First-principles data

We ran HSE06 on the (100) surface plane of PbAu2Y2 in P42/mnm, #136 (11.9 Å thick film) (remark: doubtful: it includes the strain energy of another functional's geometry) and found that its surface energy γ is 1.18 J/m². We ran HSE06 on a (110) film of IrCoAl2 (about 10 Å thick, with Si for the outermost Al) and found that its work function Φ is 5.23 eV.